Simulation summary

With PBEsol, we obtain for BiNaK₂ (No. 194) (biaxially strained by -3% in the (0001) plane, cell otherwise fixed) a strain energy Es of 8.826 meV per atom and a half-trace of the in-plane stress tensor (compression negative) of -1.311 GPa. With GFN1-xTB (tight binding), we obtain for wurtzite indium arsenide (uniaxial strain ∥ [0001]: -1.6%) a strain energy Es of 1.544 meV per atom and a σ (uniaxial, tension positive) of -1.075 GPa. With r2SCAN, we obtain for Ga3AlPAs3 (Pmm2) (-1.5% biaxial strain in the (001) plane) a strain energy Es of 4.158 meV per atom and a half-trace of the in-plane stress tensor (compression negative) of -2.043 GPa. With r2SCAN+SOC, we obtain for Ag2HgSnS4 (I-42m) (+0.5% uniaxial strain along [001]) a strain energy Es of 0.052 meV per atom and a σ (uniaxial, tension positive) of 0.136 GPa. With rVV10, we obtain for epsilon-indium monoselenide (uniaxial strain ∥ [112̄0]: +1.5%) a strain energy Es of 1.025 meV per atom and a σ (uniaxial, tension positive) of 0.691 GPa. With r2SCAN, we obtain for WBaSe₄ (No. 141) (-1% (001) biaxial strain) a strain energy Es of 0.965 meV per atom and a half-trace of the in-plane stress tensor (compression negative) of -0.438 GPa. Calculations on Cd₃MgS₄ (No. 215) (-1.6% (001) biaxial strain) with MS2 yield a strain energy Es of 2.143 meV per atom and a half-trace of the in-plane stress tensor (compression negative) of -0.789 GPa. Calculations on antiferroelectric potassium cyanide (applied [001]–[100] shear of +4.5%) with r2SCAN yield a strain energy Es of 0.639 meV per atom and a shear stress τ of 0.219 GPa. With Stillinger-Weber (force field), we obtain for Zn₈SeTe₇ (No. 156) (-3% (101̄0) biaxial strain) a strain energy Es of 15.22 meV per atom and a half-trace of the in-plane stress tensor (compression negative) of -3.168 GPa. Calculations on BiCa₂K₂As (No. 99) (biaxially strained by +1.5% in the (001) plane, cell otherwise fixed) with LDA yield a strain energy Es of 2.260 meV per atom and a half-trace of the in-plane stress tensor (compression negative) of 0.677 GPa. Calculations on chalcopyrite CuAlS2 (I-42d) (+3% uniaxial strain along [001], other dimensions held) with PET-MAD-S 1.6 (machine-learned potential) yield a strain energy Es of 5.535 meV per atom and a σ (uniaxial, tension positive) of 3.176 GPa. Calculations on GaInPAs (No. 156) (+1.6% (101̄0) biaxial strain) with PBEsol yield a strain energy Es of 4.614 meV per atom and a half-trace of the in-plane stress tensor (compression negative) of 1.973 GPa. Calculations on scheelite-type ScVO4 (I41/a) (+2% biaxial strain in the (110) plane) with r2SCAN yield a strain energy Es of 4.312 meV per atom and a half-trace of the in-plane stress tensor (compression negative) of 3.261 GPa. With rVV10, we obtain for As2Se3 (C2/m) (-1.5% uniaxial strain along [100]) a strain energy Es of 0.743 meV per atom and a σ (uniaxial, tension positive) of -0.661 GPa. With r2SCAN+SOC, we obtain for Pt₂BaAs (No. 122) (uniaxial strain ∥ [110]: -2%) a strain energy Es of 1.243 meV per atom and a σ (uniaxial, tension positive) of -0.730 GPa. With rigid-ion Morse (force field), we obtain for ZnMg₃O₄ (No. 12) (+0.75% (100) biaxial strain) a strain energy Es of 1.147 meV per atom and a half-trace of the in-plane stress tensor (compression negative) of 2.578 GPa.